crystal, case, theory, remark, "E(+4/+3) − EV, with EV of amorphous InGaZnO4 [eV]"
C on O's site near the interface of amorphous SiO2 on amorphous InGaZnO4 (model 2), 3.4 Å into the amorphous InGaZnO4 from interface 2, r2SCAN, one site in one model; one charge is only metastable; includes a wider rearrangement of the stack; its depth differs with its charge; the same calculation in HSE06 missed its lab check, 2.83